Computed values

Task: estimate the DFT (r2SCAN) result for rhombohedral Ta3NbC4 (R-3m, rhombohedral).
Answer: theoretical band gap 0.0 eV

Task: estimate the hybrid DFT (HSE06) result for orthorhombic SnGeTe2 (Pmc21, orthorhombic).
Answer: theoretical band gap 0.8 eV

Q: What does DD-RSH-CAM with spin-orbit coupling give for AcAlO3 (Pm-3m)?
A: The theoretical band gap is 6.5 eV.

Task: estimate the DFT (r2SCAN) result for half-Heusler VCoGe.
Answer: theoretical band gap 0.9 eV